Computed values

We ran hybrid DFT (HSE06) on a F dopant on an O site next to an O vacancy in monoclinic ZrO$_2$ (#14) (charge 0, spin 1/2, on the O site with 4 Zr at a mean 2.21 Å and the O site with 3 Zr at a mean 2.09 Å, about C1 symmetry, nucleus: Zr with 5 O at 2.11 to 2.23 Å and 1 F at 2.23 Å, with the most spin) (remark: not checked against measurements) and found that its quadrupole coupling eQVzz/h of ⁹¹Zr is -42.0 MHz and its field-gradient asymmetry η is 0.11.